Q: What does r2SCAN with HSE06 band edges give for a crystalline HfNbC<sub>2</sub> gate electrode on HfO<sub>2</sub>, interfacial oxygen 2 nm⁻² (remark: a learned potential made the glass; doubtful)?
A: The Φ<sub>Bp</sub> is 2.762 eV.

Task: estimate the r2SCAN+rVV10 with HSE06 band edges result for the TiAl<sub>3</sub> (101)/Bi<sub>2</sub>Se<sub>3</sub> (0001) interface (remark: this method failed a lab check: a barrier's change between two metals on one substrate).
Answer: Φ<sub>Bp</sub> 0.64 eV

Task: estimate the r2SCAN+rVV10 result for bilayer BaPSe3 (remark: this method failed a lab check: work of separation).
Answer: ideal work of separation 0.332 J/m²

Task: estimate the r2SCAN+rVV10 result for a ZnO (10-10)/K<sub>2</sub>Se (111) stack.
Answer: work of separation W<sub>sep</sub> 0.68 J/m², minimum interfacial distance 2.48 angstrom and interface dipole 2.29 eV

Q: What does r2SCAN+rVV10 with HSE06 band edges give for the WTeS/PdS<sub>2</sub> vdW heterojunction (remark: this method failed a lab check: barrier for holes)?
A: The valence band offset (PdS<sub>2</sub> relative to WTeS) is -0.184 eV.

Task: estimate the r2SCAN+rVV10 with HSE06 band edges result for the Cr<sub>2</sub>AlC (0001)/TmOI (001) interface (remark: this method failed a lab check: a barrier's change between two metals on one substrate; 4f levels left out).
Answer: Φ<sub>Bn</sub> 0.57 eV and Φ<sub>Bp</sub> 3.45 eV

Q: What does r2SCAN+rVV10 with HSE06 band edges give for Ag<sub>2</sub>SiO<sub>3</sub> (001) on a Rb<sub>2</sub>ZnCl<sub>4</sub> (001) substrate?
A: The valence band offset (Ag<sub>2</sub>SiO<sub>3</sub> relative to Rb<sub>2</sub>ZnCl<sub>4</sub>) is 1.49 eV and the conduction band offset (Ag<sub>2</sub>SiO<sub>3</sub> relative to Rb<sub>2</sub>ZnCl<sub>4</sub>) is -2.46 eV.

Task: estimate the r2SCAN+rVV10 result for a cubic ZrO<sub>2</sub> (111)/Sr<sub>3</sub>SiO<sub>5</sub> (101) stack.
Answer: work of separation W<sub>sep</sub> 1.67 J/m², minimum interfacial distance 1.95 angstrom and interface dipole 1.76 eV

Q: What does r2SCAN with HSE06 band edges give for V<sub>2</sub>Ga<sub>5</sub> on top of InAlAs<sub>2</sub> (001) (remark: this method failed its lab check)?
A: The Φ<sub>Bn</sub> is 0.56 eV and the Φ<sub>Bp</sub> is 0.80 eV.

Q: What does r2SCAN with HSE06 band edges give for Yb on InGaAs2(001) (remark: this method failed a lab check: a barrier's change between two contacts on one III–V crystal; this method failed a lab check: a barrier's change between two nitrides or other such compounds on Si or Ge)?
A: The Φ<sub>Bn</sub> is -0.60 eV and the Φ<sub>Bp</sub> is 1.12 eV.

Q: What does r2SCAN+rVV10 with HSE06 band edges give for the LaBi (100)/cubic GeTe (100) interface (remark: this method failed a lab check: a barrier's change between two metals on one substrate)?
A: The Φ<sub>Bn</sub> is 0.38 eV and the Φ<sub>Bp</sub> is -0.09 eV.

Q: What does r2SCAN+rVV10 give for a ZrSi<sub>2</sub> (021)/MgAl<sub>2</sub>O<sub>4</sub> (110) stack (remark: this method failed a lab check: work of separation)?
A: The work of separation W<sub>sep</sub> is 1.11 J/m².